MgCoO2 (P3m1) by revPBE (remark: not the ground state; doubtful: so small a gap may close between the k-points) -> computed electronic band gap 0.07 eV
SnMoSe4, sheet, +1.6% uniaxial strain in its plane, at right angles to a shortest lattice vector by DFT (LDA) -> E<sub>vac</sub> − E<sub>F</sub> 5.40 eV
WO2Cl2 (Pmc21), -2% uniaxial strain along [100] by rev-vdW-DF2 (remark: doubtful) -> m<sub>e</sub>* 0.66 mₑ
SrMgVO4 (I4mm) by DFT-PBE -> DOS within ~0.2 eV of E<sub>F</sub> 0.331 states/eV per atom, spin polarization P close to the Fermi level 83.93 %, highest spin moment of any atom 0.608 Bohr magnetons